With r2SCAN meta-GGA, we obtain for BaAlSn (Pnma) a ΔEf of -0.51 eV/atom.

Calculations on Y2Pd3Ge4 (Cmce, orthorhombic) with r2SCAN meta-GGA yield a Ge 4p PDOS per atom integrated over occupied states of 2.8 and an occupied Ge 4p band centre relative to EF of -3.31 eV.

Calculations on Zr3PdAu2Al3 (P-62m) with r2SCAN meta-GGA yield an Im ε_inter at ħω = 3 eV of 12 and an Im ε_inter at ħω = 5 eV of 11.

With r2SCAN meta-GGA, we obtain for YbGa2Al2 (I4/mmm, tetragonal) a bulk modulus K of 71 GPa.

With r2SCAN meta-GGA, we obtain for Rh3PdZn4 (I4/mmm) a hyperbolic bandwidth of 0.00 eV and a mean imaginary dielectric constant ε₂ due to interband transitions at wavelengths of 800 to 2500 nm of 21.

With r2SCAN meta-GGA, we obtain for Pd6CuAg (P4/mmm, tetragonal) an Im ε_inter at ħω = 0.5 eV of 64, an Im ε_inter at ħω = 0.75 eV of 35, an Im ε_inter at ħω = 1 eV of 34, an Im ε_inter at ħω = 1.25 eV of 26, an Im ε_inter at ħω = 1.5 eV of 22 and an Im ε_inter at ħω = 2 eV of 17.

Calculations on MoCoIr2 (Amm2, orthorhombic) with r2SCAN meta-GGA yield a Drude plasma frequency of 2.86 eV, an rms electron group velocity at EF of 2.67 ×10⁵ m/s, a product of resistivity and mean free path of 18.4 ×10⁻¹⁶ Ω m², a minimum plasma energy ħω_p of 2.38 eV, a maximum plasma frequency of 3.47 eV and a best-axis ρλ of 13.0 ×10⁻¹⁶ Ω m².

Calculations on CsZnF3 (P63/mmc) with r2SCAN meta-GGA yield an average Bader volume of Cs of 34.9 Å3, an average Bader volume of Zn of 8.5 Å3 and an average Bader volume of F of 15.4 Å3.

Calculations on Li2LaCeO2Se2 (P4mm, tetragonal) with r2SCAN meta-GGA yield an average Bader volume of Li of 3.6 Å3, an average Bader volume of La of 20.0 Å3, an average Bader volume of Ce of 19.4 Å3, an average Bader volume of O of 13.2 Å3 and an average Bader volume of Se of 38.6 Å3.

Calculations on CsLaHgTe3 (Cmcm) with r²SCAN+rVV10 shifted to the HSE06 gap yield a refractive index at 589 nm for light polarized along a of 3.07, a refractive index n along [010] at λ = 589 nm of 2.91 and an index of refraction along c at a wavelength of 589 nm of 3.21.

Calculations on MoPd5Au4 (P4/mmm, tetragonal) with r2SCAN meta-GGA yield a CIE 1976 lightness of 82, an a* (CIELAB colour) of 2, a b* of 4 and a C* of 4.

With r2SCAN meta-GGA, we obtain for PrCuAl3 (I4mm, tetragonal) a real part ε1 of the complex permittivity for 633 nm light of 2.3 and an imaginary part of the dielectric function at 633 nm of 27.

Calculations on C17H16O2 (P-1, triclinic) with r²SCAN+rVV10 yield a C–H nearest-neighbor distance of 1.08 angstrom, a C–O nearest-neighbor distance of 1.22 angstrom and a NN C–C separation of 1.38 angstrom.

Calculations on CaY2Cu (P4/mmm, tetragonal) with r2SCAN meta-GGA yield an Im ε_inter at ħω = 0.5 eV of 86, an Im ε_inter at ħω = 0.75 eV of 33, an Im ε_inter at ħω = 1 eV of 26, an Im ε_inter at ħω = 1.25 eV of 17, an Im ε_inter at ħω = 1.5 eV of 16 and an Im ε_inter at ħω = 2 eV of 13.

With r2SCAN meta-GGA, we obtain for Gd5Sn3O (P63/mcm, hexagonal) a density of states at the Fermi level with spin-orbit coupling of 0.32 per eV per atom.

With r²SCAN+rVV10, we obtain for Yb(IO3)3·2H2O (P-1, triclinic) a VBM offset between the two spin channels of 0.06 eV and an opposite-spin CBM relative to the overall CBM of 3.05 eV.